Computed values

Compound; Case; Theory; Remark; Coverage-induced change in adsorption energy from the clean surface (positive if weaker) [eV]
Zn(C₂H₅)₂ on acac-precovered Mo(110) (2.3 acac/nm²); 1.75 nm² cell, acac: acetylacetonate; r2SCAN+rVV10//rev-vdW-DF2; "the same calculation in rev-vdW-DF2 missed its lab check on clean surfaces; it may split as it lands; an adsorbed state may be short-lived; the layer has a lower arrangement that the search missed; the clean surface's cell may differ in width"; 0.37
Ru(hfac)2(CO)2 adsorbed on Ru(0001) precovered with 15.7 Zn per nm²; 1.59 nm² cell, hfac: hexafluoroacetylacetonate; r2SCAN+rVV10//rev-vdW-DF2; "the same calculation in rev-vdW-DF2 missed its lab check on clean surfaces; the clean surface was searched harder than the layer; it binds differently on the clean surface"; 3.81
RhCl(PF₃)₂ on Rh(111) with 7.6 preadsorbed CO per nm²; in-plane cell area 1.57 nm²; RPBE//rev-vdW-DF2; "the same calculation in rev-vdW-DF2 missed its lab check on clean surfaces; it may split as it lands"; 1.58
Ir(C2H4)2Cp adsorbed on Ir(211) precovered with 7.7 CO per nm²; 1.82 nm² cell; RPBE//rev-vdW-DF2; "the same calculation in rev-vdW-DF2 missed its lab check on clean surfaces; it binds differently on the clean surface"; 4.30